KTaxNb1−xO3 (x = 0.5)/KxAg1−xTaO3 (x = 0.5) heterostructure on a (001) SrTiO3 substrate | a dielectric-dependent hybrid+SOC | ΔEv (first layer relative to the second layer): -0.356 eV | calculated energy gap of the first layer: 3.378 eV | calculated energy gap of the second layer: 3.496 eV